First-principles data

1. moncheite (PtTe2): HSE06+D3(BJ) N(E) within ~0.4 eV of EF 0.322 states/eV per atom